Relaxed structures from a DFT study of F on C's site at the C core of the 90° Shockley partial in SiC (F-43m)

They can include metastable forms and reference structures, such as a clean host or a free molecule. Learned potentials proposed many of the starting structures, and made any amorphous part.

The defect in the perfect supercell (C287FSi288, charge +2, net moment 1 μB), relaxed in r2SCAN:
576
Lattice="16.0065 -15.0911 0 16.0065 15.0911 0 0 0 12.3218" pbc="T T T"
C 16.007 -13.203 0.002
Si 17.789 -12.574 0.003
C 12.448 -10.689 0.002
C 17.784 -10.689 0.002
Si 14.228 -10.058 0.003
Si 19.562 -10.063 0.003
C 8.891 -8.175 0.002
C 14.226 -8.174 0.002
C 19.561 -8.175 0.002
Si 21.334 -7.552 0.006
Si 10.669 -7.544 0.002
Si 16.004 -7.545 0.002
C 10.669 -5.66 0.002
C 16.005 -5.66 0.002
C 21.341 -5.659 0.002
Si 7.114 -5.031 0.002
Si 12.447 -5.031 0.002
Si 17.779 -5.031 0.002
Si 23.108 -5.044 0.017
C 23.101 -3.151 0
C 28.459 -3.151 0.016
C 7.113 -3.145 0.002
C 12.447 -3.145 0.002
C 17.782 -3.144 0.002
Si 3.562 -2.515 0.003
Si 8.892 -2.517 0.002
Si 14.224 -2.516 0.002
Si 19.551 -2.512 0.002
C 3.557 -0.629 0.002
C 8.891 -0.631 0.002
C 14.226 -0.63 0.002
C 19.559 -0.628 0.002
C 24.898 -0.61 0
C 30.239 -0.625 0.004
Si 0.014 0.007 0.004
Si 5.337 -0.002 0.002
Si 10.669 -0.005 0.002
Si 16.001 0 0.002
Si 21.328 0.008 0.004
Si 26.685 0.015 0.017
C 5.334 1.885 0.002
C 10.67 1.884 0.002
C 16.004 1.886 0.002
C 21.339 1.888 0.002
C 26.676 1.886 0.002
Si 7.113 2.508 0.003
Si 12.448 2.508 0.003
Si 17.78 2.516 0.002
Si 23.112 2.523 0.002
Si 28.458 2.524 0.006
C 7.111 4.398 0.002
C 12.449 4.398 0.003
C 17.783 4.402 0.002
C 23.118 4.403 0.002
Si 8.889 5.013 0.004
Si 14.228 5.024 0.003
Si 19.56 5.032 0.002
Si 24.897 5.034 0.002
C 8.889 6.91 0.004
C 14.227 6.916 0.003
C 19.561 6.917 0.002
Si 10.674 7.501 0.01
Si 16.009 7.542 0.003
Si 21.341 7.547 0.002
C 10.677 9.431 0.015
C 16.006 9.431 0.003
C 21.34 9.432 0.002
Si 12.467 10.047 0.002
Si 17.79 10.06 0.003
C 17.787 11.947 0.003
Si 14.27 12.586 0.011
Si 24.734 -2.4 0.279
Si 15.12 -12.572 1.544
C 15.116 -10.689 1.542
C 20.451 -10.69 1.542
Si 11.559 -10.057 1.543
Si 16.895 -10.06 1.543
C 11.559 -8.174 1.542
C 16.894 -8.175 1.542
C 22.229 -8.176 1.542
Si 8.002 -7.544 1.542
Si 13.337 -7.545 1.543
Si 18.669 -7.548 1.543
C 8.002 -5.66 1.542
C 13.337 -5.66 1.542
C 18.671 -5.66 1.542
C 24.007 -5.661 1.544
Si 9.78 -5.031 1.542
Si 15.114 -5.031 1.542
Si 20.443 -5.035 1.546
C 4.446 -3.145 1.543
C 9.78 -3.145 1.542
C 15.115 -3.145 1.542
C 20.44 -3.146 1.544
Si 6.226 -2.517 1.543
Si 11.558 -2.517 1.542
Si 16.889 -2.515 1.542
C 0.891 -0.629 1.543
C 6.224 -0.63 1.542
C 11.559 -0.631 1.542
C 16.892 -0.629 1.542
C 22.224 -0.625 1.544
C 27.567 -0.628 1.544
Si 2.673 0.001 1.543
Si 8.003 -0.004 1.543
Si 13.336 -0.003 1.542
Si 18.666 0.003 1.543
Si 29.354 0.009 1.548
C 2.667 1.886 1.543
C 8.002 1.884 1.543
C 13.337 1.885 1.543
C 18.671 1.887 1.542
C 24.006 1.897 1.544
C 29.345 1.888 1.543
Si 4.447 2.513 1.543
Si 9.781 2.507 1.543
Si 15.115 2.513 1.543
Si 20.446 2.52 1.543
Si 25.788 2.524 1.546
C 9.781 4.398 1.543
C 15.115 4.401 1.543
C 20.45 4.403 1.542
C 25.787 4.403 1.542
Si 6.222 5.024 1.543
Si 11.56 5.016 1.545
Si 16.894 5.029 1.542
Si 22.227 5.034 1.542
C 11.562 6.912 1.548
C 16.894 6.917 1.543
C 22.229 6.917 1.542
Si 7.996 7.533 1.548
Si 13.344 7.539 1.544
Si 18.674 7.545 1.542
C 13.336 9.432 1.542
C 18.673 9.432 1.543
Si 15.124 10.056 1.544
Si 20.454 10.061 1.543
C 15.122 11.945 1.548
Si 16.908 12.578 1.545
Si 25.777 -5.044 1.556
C 25.797 -3.151 1.552
Si 22.196 -2.506 1.569
Si 27.575 -2.501 1.557
Si 23.988 0.028 1.569
C 16.006 -13.205 3.083
Si 17.787 -12.575 3.083
C 12.448 -10.689 3.083
C 17.784 -10.69 3.083
Si 14.228 -10.059 3.083
Si 19.561 -10.063 3.083
C 8.891 -8.174 3.083
C 14.226 -8.175 3.083
C 19.561 -8.175 3.083
Si 21.336 -7.55 3.084
Si 10.669 -7.544 3.083
Si 16.003 -7.546 3.083
C 10.669 -5.66 3.083
C 16.004 -5.66 3.083
C 21.338 -5.66 3.083
Si 7.114 -5.031 3.083
Si 12.447 -5.031 3.083
Si 17.778 -5.031 3.083
Si 23.11 -5.036 3.089
C 7.113 -3.145 3.083
C 12.447 -3.145 3.082
C 17.779 -3.145 3.083
C 23.114 -3.145 3.086
C 28.454 -3.144 3.082
Si 3.561 -2.515 3.083
Si 8.892 -2.517 3.083
Si 14.224 -2.517 3.082
Si 19.548 -2.513 3.087
Si 24.882 -2.504 3.113
C 3.557 -0.629 3.083
C 8.892 -0.63 3.083
C 14.226 -0.63 3.082
C 19.558 -0.628 3.083
C 24.896 -0.624 3.086
C 30.235 -0.629 3.083
Si 0.005 0.003 3.084
Si 5.337 -0.002 3.083
Si 10.67 -0.004 3.083
Si 16.001 0 3.083
Si 21.327 0.009 3.088
Si 26.677 0.01 3.09
C 5.335 1.885 3.083
C 10.67 1.884 3.083
C 16.004 1.886 3.083
C 21.338 1.889 3.083
C 26.676 1.888 3.083
Si 7.113 2.51 3.083
Si 12.448 2.51 3.083
Si 17.78 2.516 3.083
Si 23.112 2.526 3.088
Si 28.457 2.521 3.084
C 7.112 4.4 3.083
C 12.449 4.399 3.084
C 17.783 4.402 3.083
C 23.118 4.405 3.083
Si 8.89 5.022 3.084
Si 14.228 5.027 3.083
Si 19.56 5.032 3.083
Si 24.897 5.035 3.083
C 8.891 6.915 3.083
C 14.226 6.917 3.083
C 19.562 6.917 3.083
Si 10.668 7.537 3.086
Si 16.008 7.543 3.083
Si 21.341 7.547 3.083
C 10.669 9.432 3.081
C 16.005 9.431 3.083
C 21.341 9.432 3.083
Si 12.45 10.059 3.083
Si 17.788 10.06 3.083
C 17.786 11.947 3.084
Si 14.233 12.58 3.087
Si 15.119 -12.573 4.623
C 15.116 -10.69 4.623
C 20.451 -10.691 4.623
Si 11.559 -10.057 4.623
Si 16.895 -10.06 4.623
C 11.559 -8.175 4.623
C 16.894 -8.175 4.623
C 22.229 -8.176 4.623
Si 8.002 -7.544 4.623
Si 13.337 -7.545 4.623
Si 18.67 -7.547 4.623
C 8.002 -5.66 4.623
C 13.337 -5.66 4.623
C 18.671 -5.66 4.623
C 24.008 -5.661 4.623
Si 9.781 -5.031 4.623
Si 15.113 -5.031 4.623
Si 20.444 -5.032 4.623
Si 25.783 -5.037 4.623
C 4.446 -3.145 4.623
C 9.78 -3.145 4.623
C 15.114 -3.145 4.623
C 20.446 -3.144 4.623
C 25.79 -3.147 4.624
Si 6.226 -2.517 4.623
Si 11.558 -2.517 4.623
Si 16.887 -2.515 4.623
Si 22.215 -2.511 4.625
Si 27.57 -2.51 4.623
C 0.889 -0.629 4.623
C 6.224 -0.63 4.623
C 11.559 -0.631 4.623
C 16.892 -0.629 4.623
C 22.226 -0.627 4.623
C 27.566 -0.628 4.623
Si 2.671 0 4.623
Si 8.003 -0.003 4.623
Si 13.336 -0.003 4.623
Si 18.665 0.003 4.623
Si 23.999 0.012 4.626
Si 29.349 0.005 4.623
C 2.667 1.886 4.623
C 8.002 1.885 4.623
C 13.337 1.885 4.623
C 18.671 1.887 4.623
C 24.006 1.891 4.623
C 29.344 1.887 4.623
Si 4.446 2.513 4.623
Si 9.78 2.51 4.623
Si 15.115 2.513 4.623
Si 20.445 2.521 4.623
Si 25.785 2.522 4.623
C 9.781 4.4 4.623
C 15.115 4.401 4.623
C 20.45 4.403 4.623
C 25.786 4.403 4.623
Si 6.222 5.025 4.623
Si 11.559 5.024 4.623
Si 16.894 5.029 4.623
Si 22.227 5.036 4.623
C 11.559 6.917 4.622
C 16.894 6.917 4.623
C 22.229 6.918 4.623
Si 7.998 7.539 4.623
Si 13.339 7.543 4.623
Si 18.674 7.545 4.623
C 13.335 9.433 4.622
C 18.673 9.432 4.623
Si 15.119 10.059 4.623
Si 20.454 10.06 4.623
C 15.116 11.947 4.623
Si 16.9 12.577 4.623
Si 24.885 -2.507 6.143
C 16.006 -13.205 6.163
Si 17.786 -12.575 6.163
C 12.448 -10.689 6.163
C 17.784 -10.69 6.163
Si 14.227 -10.059 6.163
Si 19.561 -10.063 6.162
C 8.891 -8.174 6.163
C 14.226 -8.175 6.163
C 19.561 -8.175 6.163
Si 21.336 -7.55 6.162
Si 10.669 -7.544 6.163
Si 16.003 -7.546 6.163
C 10.669 -5.66 6.163
C 16.004 -5.66 6.163
C 21.338 -5.66 6.163
Si 7.114 -5.031 6.163
Si 12.447 -5.031 6.163
Si 17.779 -5.031 6.163
Si 23.11 -5.034 6.157
C 7.113 -3.145 6.163
C 12.447 -3.145 6.163
C 17.779 -3.145 6.163
C 23.115 -3.144 6.161
C 28.454 -3.144 6.164
Si 3.561 -2.515 6.162
Si 8.892 -2.517 6.163
Si 14.224 -2.517 6.163
Si 19.55 -2.513 6.161
C 3.557 -0.629 6.162
C 8.892 -0.63 6.163
C 14.226 -0.63 6.163
C 19.558 -0.628 6.163
C 24.896 -0.626 6.161
C 30.234 -0.629 6.163
Si 0.005 0.003 6.162
Si 5.337 -0.002 6.163
Si 10.67 -0.004 6.163
Si 16.001 0 6.163
Si 21.329 0.008 6.16
Si 26.676 0.009 6.157
C 5.335 1.885 6.163
C 10.67 1.884 6.162
C 16.004 1.886 6.163
C 21.338 1.889 6.163
C 26.676 1.888 6.163
Si 7.113 2.511 6.163
Si 12.448 2.509 6.162
Si 17.78 2.516 6.163
Si 23.113 2.525 6.161
Si 28.457 2.521 6.162
C 7.112 4.4 6.163
C 12.449 4.399 6.161
C 17.783 4.402 6.163
C 23.118 4.404 6.163
Si 8.89 5.022 6.162
Si 14.228 5.027 6.162
Si 19.56 5.032 6.163
Si 24.897 5.035 6.163
C 8.891 6.915 6.162
C 14.227 6.917 6.162
C 19.562 6.917 6.163
Si 10.668 7.538 6.159
Si 16.008 7.543 6.162
Si 21.341 7.547 6.163
C 10.669 9.432 6.164
C 16.005 9.431 6.162
C 21.341 9.432 6.163
Si 12.45 10.059 6.162
Si 17.788 10.06 6.162
C 17.786 11.947 6.161
Si 14.233 12.579 6.159
Si 15.12 -12.572 7.702
C 15.116 -10.689 7.703
C 20.451 -10.69 7.703
Si 11.559 -10.057 7.702
Si 16.895 -10.06 7.703
C 11.559 -8.175 7.703
C 16.894 -8.175 7.703
C 22.229 -8.176 7.703
Si 8.002 -7.544 7.703
Si 13.337 -7.545 7.703
Si 18.669 -7.547 7.702
C 8.002 -5.66 7.703
C 13.337 -5.66 7.703
C 18.672 -5.66 7.704
C 24.007 -5.661 7.702
Si 9.78 -5.031 7.703
Si 15.114 -5.031 7.703
Si 20.443 -5.033 7.7
Si 25.776 -5.039 7.688
C 4.446 -3.145 7.703
C 9.78 -3.146 7.703
C 15.115 -3.145 7.704
C 20.443 -3.145 7.702
C 25.787 -3.145 7.697
Si 6.226 -2.517 7.703
Si 11.558 -2.517 7.703
Si 16.889 -2.515 7.703
Si 22.203 -2.508 7.684
Si 27.569 -2.502 7.688
C 0.891 -0.629 7.702
C 6.224 -0.63 7.703
C 11.559 -0.631 7.703
C 16.892 -0.629 7.704
C 22.225 -0.626 7.702
C 27.567 -0.627 7.702
Si 2.673 0.001 7.702
Si 8.003 -0.004 7.703
Si 13.336 -0.003 7.703
Si 18.666 0.003 7.703
Si 23.992 0.021 7.685
Si 29.352 0.008 7.698
C 2.667 1.886 7.703
C 8.002 1.884 7.703
C 13.337 1.885 7.703
C 18.671 1.887 7.704
C 24.006 1.893 7.703
C 29.345 1.888 7.703
Si 4.447 2.513 7.703
Si 9.781 2.507 7.702
Si 15.114 2.513 7.703
Si 20.446 2.52 7.703
Si 25.787 2.523 7.7
C 9.781 4.398 7.702
C 15.115 4.401 7.703
C 20.45 4.403 7.704
C 25.787 4.402 7.704
Si 6.222 5.024 7.702
Si 11.561 5.016 7.7
Si 16.894 5.029 7.703
Si 22.227 5.034 7.703
C 11.563 6.911 7.696
C 16.894 6.917 7.703
C 22.229 6.917 7.704
Si 7.996 7.534 7.697
Si 13.344 7.539 7.701
Si 18.674 7.545 7.703
C 13.337 9.432 7.704
C 18.673 9.432 7.703
Si 15.124 10.056 7.701
Si 20.454 10.061 7.703
C 15.123 11.945 7.696
Si 16.908 12.578 7.7
Si 24.794 -2.444 9.07
C 16.007 -13.203 9.243
Si 17.789 -12.574 9.243
C 12.448 -10.689 9.243
C 17.784 -10.689 9.243
Si 14.228 -10.058 9.243
Si 19.562 -10.063 9.243
C 8.891 -8.175 9.244
C 14.226 -8.175 9.243
C 19.561 -8.174 9.243
Si 21.335 -7.551 9.24
Si 10.669 -7.545 9.243
Si 16.004 -7.545 9.243
C 10.669 -5.66 9.243
C 16.005 -5.66 9.244
C 21.341 -5.659 9.244
Si 7.114 -5.031 9.243
Si 12.447 -5.031 9.243
Si 17.78 -5.031 9.243
Si 23.107 -5.038 9.227
C 28.462 -3.151 9.229
C 7.113 -3.145 9.243
C 12.447 -3.145 9.243
C 17.782 -3.144 9.244
C 23.11 -3.145 9.24
Si 3.562 -2.515 9.243
Si 8.892 -2.517 9.243
Si 14.224 -2.516 9.243
Si 19.552 -2.513 9.243
C 3.557 -0.629 9.243
C 8.891 -0.631 9.243
C 14.226 -0.63 9.243
C 19.559 -0.628 9.244
C 24.896 -0.623 9.242
C 30.239 -0.625 9.241
Si 0.013 0.007 9.241
Si 5.337 -0.002 9.243
Si 10.669 -0.005 9.243
Si 16.001 0 9.243
Si 21.328 0.008 9.24
Si 26.679 0.013 9.227
C 5.334 1.885 9.243
C 10.67 1.884 9.243
C 16.004 1.886 9.243
C 21.339 1.888 9.244
C 26.676 1.885 9.244
Si 7.113 2.508 9.243
Si 12.448 2.508 9.243
Si 17.78 2.516 9.243
Si 23.113 2.523 9.243
Si 28.457 2.523 9.24
C 7.111 4.398 9.243
C 12.449 4.398 9.242
C 17.782 4.402 9.243
C 23.118 4.402 9.244
Si 8.889 5.013 9.241
Si 14.228 5.025 9.243
Si 19.56 5.032 9.243
Si 24.897 5.034 9.244
C 8.889 6.91 9.241
C 14.227 6.916 9.243
C 19.561 6.917 9.243
Si 10.675 7.501 9.233
Si 16.009 7.542 9.243
Si 21.341 7.547 9.243
C 10.678 9.427 9.229
C 16.006 9.431 9.243
C 21.34 9.432 9.243
Si 12.467 10.047 9.244
Si 17.79 10.06 9.243
C 17.787 11.947 9.242
Si 14.27 12.585 9.233
F 25.637 -3.053 10.521
Si 15.126 -12.567 10.784
C 15.117 -10.687 10.784
C 20.45 -10.692 10.784
Si 11.559 -10.058 10.784
Si 16.896 -10.059 10.784
C 11.559 -8.175 10.784
C 16.895 -8.174 10.784
C 22.222 -8.18 10.784
Si 8.002 -7.544 10.784
Si 13.337 -7.545 10.784
Si 18.67 -7.546 10.784
C 8.002 -5.66 10.784
C 13.337 -5.66 10.784
C 18.674 -5.659 10.784
C 23.991 -5.664 10.783
Si 25.785 -5.367 10.782
Si 9.78 -5.031 10.784
Si 15.114 -5.031 10.784
Si 20.446 -5.031 10.784
C 4.446 -3.145 10.784
C 9.78 -3.146 10.784
C 15.115 -3.145 10.784
C 20.451 -3.144 10.784
Si 6.226 -2.517 10.784
Si 11.558 -2.517 10.784
Si 16.889 -2.515 10.784
Si 22.21 -2.503 10.778
Si 27.888 -2.4 10.783
C 0.891 -0.628 10.784
C 6.224 -0.63 10.784
C 11.559 -0.631 10.784
C 16.892 -0.629 10.784
C 22.227 -0.627 10.784
C 27.564 -0.611 10.784
Si 2.674 0.001 10.784
Si 8.003 -0.004 10.784
Si 13.336 -0.003 10.784
Si 18.666 0.003 10.784
Si 23.989 0.014 10.778
Si 29.381 0.027 10.784
C 2.667 1.886 10.784
C 8.002 1.884 10.784
C 13.337 1.885 10.784
C 18.671 1.887 10.784
C 24.008 1.885 10.784
C 29.347 1.896 10.784
Si 4.446 2.512 10.784
Si 9.78 2.506 10.784
Si 15.115 2.513 10.784
Si 20.446 2.52 10.784
Si 25.786 2.52 10.784
C 9.78 4.397 10.784
C 15.115 4.401 10.784
C 20.45 4.402 10.784
C 25.787 4.4 10.784
Si 6.219 5.017 10.784
Si 11.562 5.013 10.784
Si 16.894 5.029 10.784
Si 22.227 5.034 10.784
C 11.562 6.91 10.783
C 16.894 6.916 10.784
C 22.229 6.917 10.784
Si 7.988 7.502 10.783
Si 13.346 7.534 10.784
Si 18.675 7.545 10.784
C 13.339 9.43 10.784
C 18.673 9.432 10.784
Si 15.13 10.056 10.784
Si 20.454 10.061 10.784
C 15.123 11.946 10.783
Si 16.911 12.578 10.784
